First-principles data

r²SCAN gives Ga2SiO5 in Cmc2_1 a ρ_calc of 3.81 g/cm^3, a decomposition energy ΔE_d (compound minus competing phases) of 95 meV atom⁻¹ and a cohesion energy of 5.41 eV atom⁻¹. r²SCAN predicts that WMn5Al2 in P4/mmm has a ρ_calc of 7.52 g/cm^3, a decomposition energy ΔE_d (compound minus competing phases) of 38 meV atom⁻¹, a cohesion energy of 4.06 eV atom⁻¹ and a total density of states (TDOS) at E_F of 0.54 per eV per atom. r²SCAN+rVV10 gives PtSb2S4 in P2_1/m a ρ_calc of 5.63 g/cm^3, a decomposition energy ΔE_d (compound minus competing phases) of 136 meV atom⁻¹ and a cohesion energy of 3.68 eV atom⁻¹. r²SCAN gives Sr7Bi8Ru6O42 in P3 a ρ_calc of 6.22 g/cm^3, a decomposition energy ΔE_d (compound minus competing phases) of 20 meV atom⁻¹ and a cohesion energy of 4.54 eV atom⁻¹. r²SCAN+U predicts that CuCd3Os4O14 in C2 has a ρ_calc of 8.86 g/cm^3. r²SCAN+U+rVV10 gives Nb2VO7 in Cm a ρ_calc of 4.37 g/cm^3 and a decomposition energy ΔE_d (compound minus competing phases) of 31 meV atom⁻¹. r²SCAN gives PbRhO3 in Cmcm a ρ_calc of 9.66 g/cm^3, a cohesion energy of 4.35 eV atom⁻¹ and a total density of states (TDOS) at E_F of 0.469 per eV per atom. r²SCAN predicts that Li6Ir2O7 in C2/m has a ρ_calc of 5.50 g/cm^3 and a cohesion energy of 4.48 eV atom⁻¹.